Compound, Space group, Functional, D(E) averaged from about 0.4 eV below to about 0.4 eV above EF [states/eV per atom]
orthorhombic Sn3Pb3C4Ge2, "Pmm2, no. 25", DFT-PBEsol, 0.183